formula; space group; system; theory; remark; result
Ca9Mg9Pd16Au2Si18; P1; middle impurity pair; HSE06; -; average DOS within approximately ±0.4 eV of the Fermi level 0.342 states/eV per atom
Ca5Ir3O12; P-62m; In atom occupying an Ir lattice site, on 1 of 6 sublattice sites; r2SCAN; -; ΔE_sub -0.93 eV
CaZnSO; Pmm2; -; PBEsol; -; average distance from S to its 6 nearest neighbors 2.615 Å
NbWIr2; Pmmm; neutral Nb monovacancy, supercell size: 32 atoms, reference: pure elements; PBEsol; -; E_form 3.69 eV
(11-20) CdTiTeO6 surface; P312; 5.2 Å thick film; r2SCAN; -; CBM depth below vacuum 5.42 eV
K3LaBr6; R-3; -; PBEsol; -; theoretical band gap E_g 4.23 eV
orthorhombic SrCuO2; -; Na atom occupying a Sr lattice site, on 1 of 8 sublattice sites; PBEsol+DMFT; -; "maximum dynamically screened moment of a d shell in the paramagnetic state 0.547 Bohr magnetons; largest instantaneous d-shell magnetic moment 0.900 Bohr magnetons"
ZrSnTe2S2; -; isolated sheet; HSE12s; doubtful: this k-mesh is coarse for a metal; work function φ 5.56 eV
TiAuIn2; P4/mmm; neutral antisite In on the Au sublattice, periodic cell with 32 atoms; HSEsol; -; average DOS within approximately ±0.4 eV of the Fermi level 0.391 states/eV per atom
(110) Ni3AuZn2 surface; P4/mmm; 4.0 Å thick film; vdW-DF-cx; doubtful: it includes the strain energy of another functional's geometry; surface energy γ 2.05 J m-2
HfNbMn2; P4/mmm; (110) surface, 4.3 Å film; PBEsol; -; "mean NN distance 2.462 Å; film thickness (nucleus to nucleus) 2.408 Å; smallest interatomic separation 2.418 Å"
ScPd2Ag; P4/mmm; Cd substituting for Ag, 1 in 8; PBEsol; -; average DOS within approximately ±0.4 eV of the Fermi level 0.620 states/eV per atom
Sn2Ge3; C2/m; P substituting for Ge (site 2 of 3), 1 in 18; PBEsol; -; "unit cell dimension a 7.411 Å; b-axis lattice constant 4.276 Å; unit cell dimension c 17.51 Å; average bond length at the dopant site (4 nearest neighbors) 2.487 Å; lattice volume change on a per-atom basis -0.167 %"
(010) Ag2GeTe3 surface; Cc; 20.0 Å thick film; r2SCAN+rVV10; -; CBM depth below vacuum 4.74 eV
TiTaSb; I4/mmm; -; r2SCAN+SOC; -; volume per atom 19.4 Å³/atom
SrMgPt2Sn; I-4m2; (100) surface, 8.7 Å film; LDA; -; average DOS within approximately ±0.2 eV of the Fermi level 0.518 states/eV per atom